First-principles data

According to r²SCAN, the 90° Shockley partial in GaP (gallium phosphide) (F-43m) (Burgers vector 1/6⟨112⟩, line along ⟨110⟩, glide plane (111), core structure: glide set, with the double-period reconstruction, dipole array with cores 19 Å apart) (remark: not checked against measurements) has a smallest bond angle (at the Ga core) of 93 degrees, a largest bond angle (at the Ga core) of 137 degrees, a lowest change in an atom's Voronoi volume from the bulk (at the Ga core) of -5.1 % and a highest change in an atom's Voronoi volume from the bulk (at the Ga core) of 8.3 %. At the r2SCAN+rVV10 level, the reaction Si-H + CH3OH → Si-OCH3 + H2 of one molecule with one Si-H bond in hydrogenated amorphous silicon carbonitride (SiCN:H) with 39% H (modelled as Si36N22C28H54) (at one 1.49 Å bond picked for a low transition state, with the attacked Si bonded to 1 H, 2 N and 1 C, and the leaving H to 1 Si) (remark: the glass is a bond-switching model) shows a zero-point correction to the energy of the molecule beside the bond before it reacts (relative to the free gas and the empty glass) of 0.02 eV and a zero-point correction to the reaction energy (from the free gas and the empty glass, with the by-product removed to the gas) of -0.19 eV. According to r²SCAN, the Va(Si)–H(i) complex in diamond cubic silicon (charge 0, Cs symmetry, local vibrational mode: the 3rd highest of 3, a bend or wag of H across its bond to Si) has a share of the mode's kinetic energy (on the defect's H) of 0.77, a share of the mode's kinetic energy (on a Si 1.49 Å from the defect's H) of 0.10 and an angle of the motion from a ⟨111⟩ direction (for the defect's H) of 23 degrees. According to ωB97M-V//ωB97X-D3(BJ), the gas-phase dissociation BH3(py)⁺ → BH3⁺ + pyridine (py: pyridine) (remark: not checked against measurements) has a dissociation energy at 0 K of 4.80 eV. According to LAK on r2SCAN geometries, an O atom (bonded to 2 Ga and 1 Zn; 3.27 Å from the defect) at an O vacancy (charge +2; the missing O was bonded to 1 In, 1 Ga and 2 Zn; nearest metals Ga at 2.4 Å, In at 2.5 Å, Zn at 2.5 Å, Zn at 2.8 Å and Ga at 3.2 Å) in underdense amorphous InGaZnO4 of density 5.53 g/cm³ (remark: such values missed their lab check; a learned potential made the glass) has a quadrupole coupling C_Q of ¹⁷O of 4.32 MHz. At the HSE06 (partly with r2SCAN force constants) + T-matrix and Boltzmann transport level, Si on Ga's site in zinc-blende GaAs (F-43m) (charge +1, no free-carrier scattering, 1e20 defects/cm³) (remark: the same calculation in r2SCAN missed its lab check on dopants that give free carriers) shows a mean phonon-defect scattering rate from the mass change alone (0.5 THz) of 0.0037 ns⁻¹, a mean phonon-defect scattering rate from the mass change alone (1 THz) of 0.066 ns⁻¹, a mean phonon-defect scattering rate from the mass change alone (1.5 THz) of 0.42 ns⁻¹, a mean phonon-defect scattering rate from the mass change alone (2 THz) of 2.6 ns⁻¹, a mean phonon-defect scattering rate from the mass change alone (3 THz) of 21 ns⁻¹ and a mean phonon-defect scattering rate from the mass change alone (4 THz) of 4.3 ns⁻¹. According to r²SCAN, a free-standing 0.46 nm diameter [10-10] nanowire of WC (tungsten carbide) (P-6m2) (8 atoms/cell, cell formula W4C4, 300 K, I ∥ wire axis) (remark: not checked against measurements; partly reconstructed from the ideal cut) has a ballistic conductance (Fermi level shifted by -0.2 eV) of 0.0363 G₀, a ballistic conductance (Fermi level shifted by -0.1 eV) of 0.0008 G₀, a ballistic conductance (Fermi level shifted by +0.1 eV) of 0.0010 G₀ and a ballistic conductance (Fermi level shifted by +0.2 eV) of 0.0474 G₀. At the ωB97M-V//ωB97X-D3(BJ) level, the gas-phase reaction e + (CF3)2CO → CF3⁺ + CF3CO + 2e (parent molecule: hexafluoroacetone) shows a thermochemical threshold energy at 0 K of 12.45 eV.